Simulation summary

the aqueous cleavage of the Si-O bond of Si(OH)3-OAs(OH)2 (a cluster model of arsenic-doped oxide) by water (helped by NH3), 3 further explicit waters, etchant at 1 mol/L, associative path | ωB97M-V/SMD//B3LYP-D4 (remark: this method missed its lab check) | electronic energy of the reactant complex relative to the separated reactants -54.7 kJ/mol | electronic energy of the first transition state relative to the separated reactants (Si-O forms and H transfer) -19.2 kJ/mol | electronic energy of the intermediate relative to the separated reactants (adduct) -44.0 kJ/mol | electronic energy of the second transition state relative to the separated reactants (Si-O breaks) -35.3 kJ/mol | electronic energy of the product complex relative to the separated reactants -59.2 kJ/mol
second intermediate in the aqueous cleavage of the Si-Si bond of Si(OH)3-Si(SiH3)(GeH3)2 (a cluster model of SiGe) by OH⁻, 3 further explicit waters, etchant at 1 mol/L, associative path; at this point: with the bond broken and a new group on the center | B3LYP-D4/C-PCM | Si-Si distance (bond to the leaving group) 4.047 Å
amorphous multicomponent oxide with In, Ga and Zn cations in a mole ratio of 2:1:3, O atom (neighbours Ga at 1.82 Å (which has 4 O), Zn at 1.95 Å (5 O), Zn at 2.06 Å (4 O), In at 2.14 Å (6 O)), defect-free, quenched sample 5, 1 eV broadening, energy scale calibrated to ZnO's measured peak | r²SCAN with a full core hole (remark: such values missed their lab check; a learned potential made the glass) | onset of the O K-edge absorption (where the cross-section reaches 0.25 Mb) 532.78 eV | centroid of the O K-edge absorption (over 528 to 548 eV) 539.06 eV | peak energy of the O K-edge absorption (1st of 3 peaks) 534.6 eV | peak energy of the O K-edge absorption (2nd of 3 peaks) 538.3 eV | peak energy of the O K-edge absorption (3rd of 3 peaks) 542.1 eV
non-crystalline SiO2 bearing 4.1 fluorine atoms per nm², etch step (*O)2SiF2 + CF2(g) → (*O)SiF2-CF2-*O (CF2 inserting into the Si-O back bond; once the site has reacted with 1 HF), at a site with one Si that starts bonded to F at 1.56, F at 1.57, O at 1.60 and O at 1.60 Å, whose 1.60 Å bond breaks, 1.45 nm² cell | RPBE//r²SCAN+rVV10 (remark: r2SCAN+rVV10 missed its lab check on barriers; one patch of a glass that a learned potential made; one site of one small amorphous model; the surface is metastable, as it has a lower form) | activation barrier (from the adsorbed state) 0.73 eV | transition-state energy (relative to the separated reactants) 0.89 eV | reverse barrier 0.96 eV | overall barrier (largest rise from any state to a later one) 0.89 eV
zinc-blende GaP (F-43m), Hf on Ga's site, in its lowest form at each charge | DFT (r2SCAN) (remark: not checked against measurements) | relaxation volume (charge +1, Fermi level at the valence band top) 13.0 Å³ | relaxation volume (charge +1, Fermi level at the conduction band bottom) 10.0 Å³ | slope of the formation energy with tensile biaxial strain in the (001) plane (charge +1, Fermi level at the valence band top) -82 meV/% | slope of the formation energy with tensile strain under uniaxial stress along [110] (charge +1, Fermi level at the valence band top) -40 meV/%
gas-phase abstraction Ir(acac)(cod) + CH3 → Ir(cyclo[CH2CH2CHCHCH2CHCHCH])(acac) + CH4, acac: acetylacetonate, cod: 1,5-cyclooctadiene | ωB97X-D3(BJ) | C-H distance (reacting bond in the first reactant) 1.10 Å | C-H Mayer bond order (reacting bond in the first reactant) 0.94 | Hirshfeld charge on the Ir in the first reactant 0.20 e | Hirshfeld charge on the C at the reaction site in the first reactant -0.07 e
HfSiO4 (I41/amd), B on Si's site next to Y on Hf's site, charge -1, spin 1/2, about Cs symmetry, nucleus: Y with 8 O at 2.22 to 2.44 Å, part of the defect, 2.44 Å from the atom with the most spin | DD-PBE0 on HSE06 geometries (remark: the isotropic part lacks core polarization) | isotropic ⁸⁹Y hyperfine coupling a -11.0 MHz | axial ⁸⁹Y hyperfine coupling b (A∥ = a + 2b) -2.80 MHz
baddeleyite (ZrO2), titanium–nitrogen defect pair (Ti_Zr–N_O), charge 0, spin 1/2, on the O site with 3 Zr at a mean 2.09 Å, about C1 symmetry, nucleus: Zr with 6 O at 2.03 to 2.28 Å and 1 N at 2.24 Å, 2.24 Å from the atom with the most spin | PBEsol on HSE06 geometries (remark: not checked against measurements; this charge is never the stable one) | quadrupole coupling eQVzz/h of ⁹¹Zr -27.4 MHz
gas-phase proton-transfer reaction SnH3(CH3) + H2 → SnH4 + CH4 | CCSD(T)//ωB97X-D3(BJ) | reaction enthalpy at 298 K -30.3 kJ/mol
BP (F-43m, cubic), Sn substituting for B at the (111) coherent twin boundary, a rotation twin, charge +1, relative to its site in the bulk on the polar fault's lower-energy side | PBEsol on rescaled r²SCAN geometries (VASP) (remark: not checked against measurements; uncertain by about 0.005 eV from the potential step across the fault) | site energy (1.0 Å from the fault's middle towards the anion face, in hexagonal stacking) -0.143 eV | site energy (1.6 Å from the fault's middle towards the cation face, in cubic stacking) -0.053 eV
clean GaN(10-10), reaction H2O(g) → OH* + H* (dissociative adsorption; OH goes to the Ga atom and H to the N atom) at two top atoms that face each other across a trough (bare Ga and bare N), 1.32 nm² cell | r²SCAN+rVV10 (remark: this method missed its lab check on barriers; no saddle was found) | activation barrier (from the start of the path) 0.00 eV
otherwise H-capped (11-20) surface of the 4H polytype of SiC, reaction F* + H* → HF(g) (recombinative desorption) at two bonded surface atoms (Si-F and C-H), 1.07 nm² cell | HSE06-D3(BJ)//r²SCAN+rVV10 (remark: its k-points omit Γ, so the gap may be too wide) | lowest unoccupied level of the slab (after the step, with any gaseous product gone, relative to vacuum) -2.74 eV
N on O's site in amorphous Ga-Zn oxide (Ga:Zn = 5:1), at an O site originally bonded to Ga at 1.84 Å, Ga at 1.88 Å, Ga at 1.90 Å | hybrid DFT (HSE06) (remark: a learned potential made the glass; not checked against measurements, and a related check on crystals missed; a single hole may be bound too weakly; one site in one model) | effective correlation energy U 0.54 eV
amorphous multicomponent oxide with In, Ga and Zn cations in a mole ratio of 5:1:3, O atom (bonded to 3 In and 1 Zn; 4.00 Å from the defect) at an O vacancy holding one H (charge -1; as H on metal; the missing O was bonded to 4 In; nearest metals In at 1.8 Å, In at 1.9 Å, In at 2.1 Å, In at 2.8 Å and Ga at 3.7 Å) | LAK on r²SCAN geometries (remark: such values missed their lab check; a learned potential made the glass; it may ionize in a larger cell; metals trap two of the electrons, and in HSE06 such forms are almost never as stable as charge +1) | quadrupole coupling C_Q of ¹⁷O 2.12 MHz
the reaction RhCl(CO)2* → Rh(CO)2* + Cl* on Al/Rh-terminated RhAl(110) precovered with 5.9 Cl per nm², 1.01 nm² cell | r²SCAN+rVV10//rev-vdW-DF2 (remark: the same calculation in rev-vdW-DF2 missed its lab check on clean surfaces' barriers; the saddle has no imaginary mode on a rigid slab; the clean surface's value is doubtful) | energy of the transition state less that on the clean surface, both relative to the gas 1.36 eV
reaction Mo(CH2CHCH2)Cp(CO)2* + H* → MoCp(CO)2* + CH3CHCH2* on Mo(321) precovered with 10.8 H per nm², 1.67 nm² cell | harmonic transition-state theory on rev-vdW-DF2 (remark: this method missed its lab check on clean surfaces' barriers; an adsorbate's ring lies on the surface, and has nearly left its metal; the barrier may be too low, as DFT didn't follow the whole path; may be too fast, as any rise to the separated fragments isn't counted) | log10 of the forward rate constant in s⁻¹ (200 °C, per site at unit coverages) 2.8 | log10 of the forward rate constant in s⁻¹ (300 °C, per site at unit coverages) 4.8 | log10 of the forward rate constant in s⁻¹ (400 °C, per site at unit coverages) 6.2